DFT results

r²SCAN ΔSCF on r²SCAN+rVV10 geometries predicts that a surface Hf atom (bonded to 5 O, and to O of the adsorbate; 2.9 Å below the adsorbate-free surface's top heavy atom) beside intact adsorbed Ti(OMe)4 on non-crystalline HfO2 carrying 6.7 OH per nm² of surface (surface coverage 0.84 nm⁻²) (remark: its lab check passed, but had no case like this; one small patch, and a learned potential made the glass; a bond of the surface opens; less sure for a transition metal in a compound) has an E_B(Hf 4f7/2) − E_B(substrate Hf 4f7/2) of 0.29 eV, an initial-state term of ΔE_B(Hf 4f7/2) relative to the substrate line of 0.19 eV and a final-state relaxation term in BE(Hf 4f7/2) − BE(substrate Hf 4f7/2) of 0.10 eV.